Simulation summary

[LAK on r2SCAN geometries] amorphous Ga-Zn-O with Ga:Zn = 1:2, Zn atom (bonded to 4 O; 1.84 Å from the defect) at an O vacancy (charge +2; the missing O was bonded to 1 Ga and 2 Zn; nearest metals Zn at 1.8 Å, Ga at 1.9 Å, Zn at 2.2 Å, Ga at 3.1 Å and Zn at 3.4 Å) (remark: such values missed their lab check; a learned potential made the glass; includes a lasting rearrangement of the glass): ⁶⁷Zn quadrupolar coupling constant C_Q = 14.0 MHz
[LAK on r2SCAN geometries] amorphous In-Zn-O with In:Zn = 1:2, Zn atom (bonded to 4 O; 3.47 Å from the defect) at an O vacancy with one H 2.4 Å away (charge -1; as H on metal; the missing O was bonded to 2 In and 2 Zn; the metals nearest to the vacant site are In at 1.8 Å, Zn at 2.2 Å, In at 2.4 Å, Zn at 2.4 Å and Zn at 3.5 Å) (remark: such values missed their lab check; a learned potential made the glass; it may ionize in a larger cell; metals trap two of the electrons, and in HSE06 such forms are almost never as stable as charge +1): ⁶⁷Zn quadrupolar coupling constant C_Q = -22.6 MHz